Compound  Case  Functional  Remark  Result
monoclinic HfO₂  point defect Na_Hf, charge state -3  r2SCAN + T-matrix  not checked against measurements; the defect's scattering is probably a little low; a charged defect's resonance can depend on the cell's size; the host's anharmonic force constants fit less well than usual  first (lowest) phonon-scattering resonance frequency, from phase shifts, whether sharp or broad 4.4 THz
Ga₂O₃ in the amorphous phase  Ga atom (bonded to 4 O; 2.63 Å from the defect) at interstitial H (charge +1; as a hydroxyl; nearest metals Ga at 2.4 Å, Ga at 2.5 Å, Ga at 2.5 Å, Ga at 2.6 Å and Ga at 3.0 Å)  LAK on r2SCAN geometries  such values missed their lab check; a learned potential made the glass  ⁷¹Ga quadrupolar coupling constant C_Q -12.2 MHz
interstitial Co in a-C:H (36 at.% H)  electron chemical potential at midgap  DD-PBE0 on r2SCAN geometries  not checked against measurements; the glass is a bond-switching model; charge or spin leaves the guest in some cells  most stable charge state 0.00 e
bare (100) facet of ZrN  etch step *Zr + *NH2 + HF(g) → *Zr-F + NH3(g) (HF turning NH2 into NH3; once the site has reacted with 2 HF), 1.36 nm² supercell  rev-vdW-DF2//r2SCAN+rVV10  not checked against measurements  intrinsic barrier from the adsorbed state 0.33 eV; TS energy relative to separated reactants -0.47 eV; Ea,rev (from the adsorbed products) 1.55 eV